Computed values

Compound  Case  Method  Remark  Result
a C dangling bond (backed by three Si, a C adatom on the hollow site) near the interface of SiO2 on the polar faces of 4H-SiC (model 3)  0.5 Å into the amorphous SiO2 from interface 1, the Si face, (0001), of 4H-SiC against SiO2, total charge 0, reaction: C-H → H in one of that atom's back bonds  DFT-HSE06  one path at one site in one model; this method missed its lab check  activation barrier in the forward direction 4.04 eV; backward barrier 0.28 eV; total-energy change from initial to final state 3.76 eV
O vacancy close to the Si(110)/SiO2 interface  5.0 Å into the amorphous SiO2 from interface 1, total charge 0, reaction: Si-Si + a free H atom → Si• + H-Si, or a bridge of H  r²SCAN+rVV10  one path at one site in one model; not checked against measurements  activation barrier in the forward direction 0.95 eV; backward barrier 2.41 eV; total-energy change from initial to final state -1.46 eV
near-interface N dangling bond back-bonded to three Ga atoms in Al2O3/Al0.25Ga0.75N(0001)  1.0 Å into the Al0.25Ga0.75N from interface 2, the N face, (000-1), of Al0.25Ga0.75N against Al2O3, total charge 0, reaction: N-H → bare N + H on a nearby anion  HISS  one path at one site in one model; not checked against measurements  activation barrier in the forward direction 1.80 eV; backward barrier 0.16 eV; total-energy change from initial to final state 1.64 eV
an N vacancy near the interface of pseudomorphic Al0.25Ga0.75N on GaN(0001)  6.0 Å into the Al0.25Ga0.75N from interface 1, the Ga face, (0001), of GaN against Al0.25Ga0.75N, total charge +2, reaction: H in the N vacancy → the vacancy + H on a nearby anion  DFT-HSE06  one path at one site in one model; not checked against measurements  activation barrier in the forward direction 2.24 eV; backward barrier 0.85 eV; total-energy change from initial to final state 1.39 eV
Si3≡Si• dangling bond near the HfO2/Si(001) interface  0.7 Å into the Si from interface 2, the lower (001) face of Si against HfO2, total charge 0, reaction: Si-F + H2O → Si-OH + HF  DFT-HSE06  one path at one site in one model; an end point may not be fully relaxed; more than one step, with one saddle converged; the path dips below its start; not checked against measurements  activation barrier in the forward direction 0.73 eV
an N vacancy near the interface of HfO2 on GaN(0001)  6.2 Å into the GaN from interface 2, the N face, (000-1), of GaN against HfO2, total charge +2, reaction: H in the N vacancy → the vacancy + H on a nearby anion  DFT-HSE06  one path at one site in one model; an end point may not be fully relaxed; a higher saddle may be missing; not checked against measurements  activation barrier in the forward direction 2.26 eV
regular Si-N bond near the interface of nitrided SiO2 on Si0.75Ge0.25(110) strained to Si  0.2 Å into the amorphous SiO2 from interface 1, total charge 0, reaction: Si-N + H2 → Si-H + H-N  RPBE  one path at one site in one model; may include a change elsewhere in the stack; not checked against measurements  activation barrier in the forward direction 0.99 eV; backward barrier 1.76 eV; total-energy change from initial to final state -0.77 eV
vacant O site near the amorphous SiO2/monolayer MoS2 interface  8.0 Å into the amorphous SiO2 from interface 1, total charge 0, reaction: Si-Si + a free H atom → Si• + H-Si, or a bridge of H  HSE06+D3(BJ)  one path at one site in one model; may include a change elsewhere in the stack; not checked against measurements  activation barrier in the forward direction 0.05 eV; backward barrier 1.61 eV; total-energy change from initial to final state -1.56 eV
Si DB (back bonds: 2 Ge, 1 O) near the HfO2/SiO2/Si0.75Ge0.25(001) interface (Si0.75Ge0.25 pseudomorphic to Si)  0.4 Å into the Si0.75Ge0.25 from interface 4, the lower (001) face of Si0.75Ge0.25 against SiO2, total charge +1, reaction: Si-H → H in one of that atom's back bonds  DFT-r2SCAN  one path at one site in one model; a carrier stays in the bands, so the reacting atoms have another charge; the same calculation in HSE06 missed its lab check  activation barrier in the forward direction 1.90 eV; backward barrier 0.11 eV; total-energy change from initial to final state 1.79 eV
Si3≡Si• dangling bond near the HfSiO4/Si(001) interface  0.6 Å into the Si from interface 1, the upper (001) face of Si against HfSiO4, total charge 0, reaction: Si• + H2S → Si-SH + H  DFT-HSE06  one path at one site in one model; a route with other bond changes is lower; the released atom ends up bonded, not free; an end point may not be fully relaxed; more than one step, with one saddle converged; the path dips below its start; not checked against measurements  activation barrier in the forward direction 0.66 eV
As dangling bond (backed by one Al, one Ga and one In) near the interface of Al2O3 on As-terminated In0.5Ga0.5As(001)  1.0 Å into the In0.5Ga0.5As from interface 2, the lower As-terminated (001) face of In0.5Ga0.5As against Al2O3, total charge -1, reaction: As-H → bare As + H in a nearby bond  HISS  one path at one site in one model; the bonds that change differ from those named; not checked against measurements  activation barrier in the forward direction 0.96 eV; backward barrier 0.89 eV; total-energy change from initial to final state 0.07 eV
(Ga2Al)≡N• dangling bond near the Si3N4/polar Al0.25Ga0.75N interfaces  0.9 Å into the Al0.25Ga0.75N from interface 2, the N face, (000-1), of Al0.25Ga0.75N against Si3N4, total charge 0, reaction: N-H + H′2 → N-H′ + HH′  DFT-r2SCAN  one path at one site in one model; not checked against measurements  activation barrier in the forward direction 2.08 eV; backward barrier 2.08 eV; total-energy change from initial to final state 0.00 eV